Simulation summary

According to rev-vdW-DF2//r2SCAN+rVV10, the reaction C3H7Cl2Si* + H* → C3H8 + Cl2Si* at a full inhibitor layer of trichloro(propyl)silane (bound by Si(nPr)Cl3 + H* → SiC3H7Cl2* + HCl; 2.7 per nm²) on a-Al₂O₃ (7.2 OH/nm²) (1.11 nm² of surface per supercell) (remark: r2SCAN+rVV10 missed its lab check on layers' densities and losses; a lower path may exist; one patch of a glass that a learned potential made; the saddle may be that of another motion; the slab has a lower form) has an activation barrier of 2.24 eV. At the rev-vdW-DF2 level, BH₂OH/Ru(0001) (remark: this method missed its lab check on binding energies) shows a harmonic free energy of adsorption at 10 Pa (200 °C) of -0.89 eV, a harmonic free energy of adsorption at 10 Pa (300 °C) of -0.63 eV and a harmonic free energy of adsorption at 10 Pa (400 °C) of -0.37 eV.